Crystal & Space group & Functional & Calculated band gap [eV] \\
\hline
NbNiZn$_{2}$ & #139 & r2SCAN meta-GGA & 0.00 \\
F$_{7}$Fe$_{6}$O$_{5}$ & #5 & HSE06 hybrid DFT & 1.62 \\
Ag$_{2}$CaCl$_{6}$Mg & #146 & r2SCAN meta-GGA & 3.48 \\
AsFeP & #10 & HSE06 hybrid DFT & 1.18 \\
As$_{7}$BiGa$_{8}$ & #216 & GW (G0W0 from HSE06) & 0.74 \\
Co$_{2}$K$_{2}$Na$_{4}$O$_{5}$ & #136 & HSE06 hybrid DFT & 3.19 \\
Al$_{2}$As$_{3}$Rb$_{3}$ & #11 & HSE06 hybrid DFT & 2.06 \\
BS$_{5}$Y$_{6}$ & #12 & r2SCAN meta-GGA & 0.00 \\